When a C atom (in C2H7OSi; bonded to 3 H and Si; one of 2 alike) of the adsorbed product of the step O-SiMe2(NMe2)* + H2O → O-SiMe2(OH)* + HNMe2 (earlier: SiMe2(NMe2)2 binds at O-H and loses NMe2 as HNMe2) on (101)-oriented α-cristobalite SiO2 with a single-silanol surface concentration of 4.9 × 10¹⁴ cm⁻² (at a coverage of 0.61/nm²) is calculated with HSE06 ΔSCF on r²SCAN+rVV10 geometries (remark: not checked against measurements; the product may have lower forms), the C 1s core-level shift with respect to C bound to 3 H and Si in gaseous bis(dimethylamino)dimethylsilane is 0.36 eV.